Calculated properties

Calculations on Mn5In (space group No. 65) with DFT-LDA (remark: doubtful: it includes the strain energy of another functional's geometry) yield an E_f of 0.2 eV per atom.

Calculations on BaHfN2 (space group No. 129) with MS2 yield an E_f of -1.4 eV per atom.

With DFT (PBEsol), we obtain for CdSc2CSn (space group No. 123) an E_f of -0.4 eV per atom.

With HSE06 hybrid DFT, we obtain for Au2CdSnS4 (space group No. 121) an E_f of -0.3 eV per atom.

With r2SCAN meta-GGA, we obtain for LaY4In5 (space group No. 123) an E_f of -0.6 eV per atom.

Calculations on WTiTe4 (space group No. 35) with r2SCAN+rVV10 yield an E_f of -0.3 eV per atom.

With rev-vdW-DF2, we obtain for Hg4Se3S (space group Cm) an E_f of -0.1 eV per atom.

Calculations on TaTi3SiC2 (space group Cmcm) with DFT-LDA (remark: doubtful: it includes the strain energy of another functional's geometry) yield an E_f of -0.8 eV per atom.